Computed values

1. clean silicon (001) 2×1 surface with SB steps of the rebonded type, reaction SiHCl3(g) → SiCl3* + H* (dissociative adsorption) at the two atoms of the upper terrace's last dimer (bare Si and bare Si), surface supercell of 4.73 nm²: r2SCAN+rVV10 (remark: not checked against measurements; the steps were kept buckled, though a level form with spins is lower in some methods) pre-reaction adsorption energy, negative when bound -0.45 eV, reaction energy with the separated reactants as the zero of energy, to the product -2.33 eV